At the PET-OMAD-S (machine-learned potential) level, monoclinic KNaIn₂IBr₃ in Pm shows a shear modulus (Hill average) of 6.36 GPa, a Young's modulus (Hill average) of 16.98 GPa, a highest zone-centre vibration of the computed cell of 140.2 cm⁻¹, an energy of mixing from KNaIn2I4 and KNaIn2Br4 in the P2/m structure of 0.922 meV/atom, a Poisson's ratio (Hill average) of 0.334 and a longitudinal speed of sound in a polycrystal of 2.530 km/s.
At the MACE-MPA-0 (machine-learned potential) level, tetragonal TaTi₂W₃ in P4/mmm shows a shear modulus (Hill average) of 47.01 GPa, a Young's modulus (Hill average) of 129.5 GPa, an elastic constant C11 of 257.3 GPa, an elastic constant C12 of 137.0 GPa, an elastic constant C13 of 139.9 GPa and an elastic constant C33 of 235.8 GPa.